Simulation summary

compound	space group	system	functional	remark	result	experiment
SrGaAl2Si	P-3m1	substitutional In impurity at the Ga site, sublattice concentration 1/8	PBE	-	average DOS within approximately ±0.4 eV of the Fermi level 0.313 states/eV per atom	-
VSe	-	film with its surfaces parallel to the (11-20) planes, ≈7-Å-thick layer	HSE06	not the ground state; doubtful: this k-mesh is coarse for a metal	electron work function 4.2 eV	-
In2GaSb3	P3m1	-	PBEsol	-	formation energy -0.1 eV atom⁻¹	-
Pd4Al3Ge	R3	-	PBE	doubtful: it includes the strain energy of another functional's geometry	formation energy -0.8 eV atom⁻¹	-
In3AlAs3Bi	Amm2	substitutional Si impurity at the Bi site, sublattice concentration 1/4	LDA	-	computed gap between the highest occupied and lowest unoccupied levels 0.000 eV	-
TiFeB2	Pmn21	-	WC	not the ground state	computed energy gap 0.0 eV	-
NiCoIrSi6	Imm2	-	PBE	-	formation energy -0.4 eV atom⁻¹	-
Ruddlesden-Popper Ba2ZrO4	-	(001) slab, 20.2 Å thin film	LDA	-	EA 1.2 eV	-
HgSe	P3221	(10-10) slab, 4.9 Å thin film	HSE06@PBE	-	valence band maximum below the vacuum level 5.8 eV	HgSe (F-43m): ionisation energy 5.8 eV (photoelectric threshold)
Al2CTe	R3m	(11-20) slab, 7.2 Å thin film	r2SCAN+SOC	doubtful: it includes the strain energy of another functional's geometry	surface energy σ 0.5 J/m²	-
CoFe	R-3m	(11-20) slab, 8.7 Å thin film	PBEsol	-	net magnetization 2.2 Bohr magnetons per atom	-
PbSe	I4/mmm	under +1% of biaxial strain in the (001) plane	PBE	-	computed largest eigenvalue gap in the neighborhood of the Fermi level 0.360 eV; computed gap between the highest occupied and lowest unoccupied levels 0.360 eV	unstrained PbSe (NaCl type, Fm-3m): band gap 0.26 eV (at L)
Zr2CN	C2/m	-	PBE	-	a-axis lattice constant 10.92 Å; b lattice parameter 3.294 Å; lattice parameter c 5.698 Å; calculated density 6.862 g/cm3; mean nearest-neighbor separation 2.312 Å; conventional unit cell angle β 100.0 degrees	-
TaWGe2Si2	Amm2	(010) slab, 9.3 Å thin film	PET-MAD-S 1.6 (machine-learned potential)	-	surface energy σ 1.8 J/m²	-
B1 InN	-	neutral B interstitial, 32-atom supercell, In-rich conditions	SevenNet-0 (machine-learned potential)	-	ΔE_f 1.9 eV	-
Hf2S3O	P21	(001) slab, 13.1 Å thin film	HSE06@PBE	-	computed energy gap 2.5 eV	-
Si3C	Imm2	(110) slab, 12.9 Å thin film	PBEsol	-	surface energy σ 1.5 J/m²	-
ordered WS0.5Se1.5	P3m1	neutral vacancy on the Se sublattice (site 1 of 3), 24-atom supercell, referenced to the pure elements	LAK	doubtful: it includes the strain energy of another functional's geometry	ΔE_f 2.3 eV	-
TiWCu4	F-43m	-	PBE	-	average DOS within approximately ±0.4 eV of the Fermi level 1.132 states/eV per atom; DOS spin polarization near E_F -10.67 %; max. atomic spin moment m_s 0.650 μ_B	-
HgZn3S4	Cm	(010) surface, 7.7 Å film	LAK	-	valence band maximum below the vacuum level 6.4 eV	-
AlBNP	P3m1	neutral B vacancy, 36-atom cell	LDA	doubtful	total spin magnetic moment of the cell 0.000 μ_B; max. atomic spin moment m_s 0.000 μ_B	-
Ti6InAlC2	P4/mmm	substitutional Si impurity at the Al site, sublattice concentration 1/4	MACE-MPA-0 (machine-learned potential)	-	substitution energy E_sub -0.3 eV	-
W3MoS6Se2	Pm	substitutional P impurity at the S site (site 5 of 6), sublattice concentration 1/12	PBE+D3(BJ)	-	substitution energy E_sub 1.6 eV	-
Zn2SSe	R3m	(11-20) surface, 5.9 Å film	HSE06@PBE	-	EA 3.5 eV	-